DFT results

Compound	Space group	System	Method	Remark	Formation enthalpy [eV atom⁻¹]
ordered Pd2Ge0.5Si0.5	Pmmn, No. 59	-	WC	doubtful: it includes the strain energy of another functional's geometry	-0.5
CNNbW	Fdd2, No. 43	-	PBE	doubtful: it includes the strain energy of another functional's geometry	-0.7
lanthanum lutetium sulfide (LaLuS3)	P3m1, No. 156	-	PBE	-	-2.0
Ni-Ga compound NiGa4	I4/mmm, No. 139	-	PET-OMat-S (machine-learned potential)	-	-0.2
molybdenum rhenium telluride (MoReTe4)	-	free-standing 2D crystal	r²SCAN	doubtful: it includes the strain energy of another functional's geometry	-0.1
NbSi3C2Ge2	Cm	-	PET-OMAD-S (machine-learned potential)	-	0.0
Co-Ag-Cu-Sn compound CoAg3Cu2Sn6	P-3m1, No. 164	-	r²SCAN	-	0.1
Al2B4N5P	Amm2, No. 38	-	rev-vdW-DF2	-	-0.6
K2AgI3	P-3m1	-	r²SCAN	-	-1.3
Hf-V-Re compound HfVRe	Imma, No. 74	-	PBEsol	-	-0.4
ordered MgSe0.2Te0.8	R3m, No. 160	-	PBE+D3	-	-0.9
ordered ZnSe0.8Te0.2	Imm2, No. 44	-	PBEsol+D3(BJ)	doubtful: it includes the strain energy of another functional's geometry	-0.5
Mo-Al compound MoAl2	I41/amd, No. 141	-	PBEsol	doubtful: it includes the strain energy of another functional's geometry	-0.1
AlB2P3	Amm2	-	LDA	doubtful: it includes the strain energy of another functional's geometry	0.2
yttrium gallium aluminum nitride (Y4Ga3AlN8)	P3m1, No. 156	-	PET-OMat-S (machine-learned potential)	-	-1.0
CuZr	Cm	-	revPBE	-	-0.1
tin antimonide (Sn3Sb4)	P63/m, No. 176	-	PBE+D3(BJ)	doubtful: it includes the strain energy of another functional's geometry	0.3
GeO8SnZr2	P-4m2, No. 115	-	MACE-MPA-0 (machine-learned potential)	-	-2.5
SiSnO4	P-4m2	-	WC	-	-1.8
B3P2Sb	P3m1	-	r2SCAN+rVV10	doubtful: it includes the strain energy of another functional's geometry	-0.1
magnesium gold antimonide (Mg6AuSb)	Amm2, No. 38	-	PBEsol	-	-0.2
magnesium hafnium oxide (MgHfO3)	R3c, No. 161	-	SCAN	doubtful: it includes the strain energy of another functional's geometry	-3.6
MoSe3TaTe	P3m1, No. 156	-	rev-vdW-DF2	-	-0.6
lithium tantalum niobium oxide (Li2TaNbO6)	P4/m, No. 83	-	RPBE	doubtful: it includes the strain energy of another functional's geometry	-2.4
PtCu2Co2	R3m	-	PBE	-	0.1
yttrium cobalt antimonide (Y5CoSb3)	P63/mcm, No. 193	-	PBE	-	-0.8
strontium hafnium zirconium oxide (Sr2HfZrO6)	Amm2, No. 38	-	LDA	-	-3.7
GeSSeSn	Pm, No. 6	-	r²SCAN	doubtful: it includes the strain energy of another functional's geometry	-0.3
Sc3Y2N5	I4/mmm	-	BLYP	doubtful: it includes the strain energy of another functional's geometry	-2.0
strontium aluminum hafnium oxide (SrAl2HfO6)	P4/mmm, No. 123	-	MS2	doubtful: it includes the strain energy of another functional's geometry	-3.0
ellisite (AsS3Tl3)	-	-	LDA	doubtful: it includes the strain energy of another functional's geometry	-0.3
InHF2	P4/mmm	-	PBE	-	-1.6